First-principles data

PtNi3Al4 [I4/mmm], (100) surface, 8.2 Å film by HISS (remark: doubtful: it includes the strain energy of another functional's geometry) => surface formation energy 1.66 J m-2
RuNi2Cu2 (11-20) [R-3m], 5.1 Å film by hybrid DFT (HSE06) (remark: doubtful: it includes the strain energy of another functional's geometry) => surface formation energy 2.17 J m-2